First-principles data

Compound & Space group & Case & Theory & Remark & Net spin on the atom (in its Voronoi cell) [electrons] & Net s spin on the atom (in its PAW sphere) [electrons] & Net d spin on the atom (in its PAW sphere) [electrons] \\
\hline
monoclinic HfO2 & P2_1/c, monoclinic & beryllium-on-hafnium substitution, charge -1, spin 1/2, about C1 symmetry, nucleus: Hf with 7 O at 2.02 to 2.34 Å, 2.11 Å from the atom with the most spin & hybrid DFT (HSE06) & this charge is never the stable one & -0.014 & -0.001 & -0.014 \\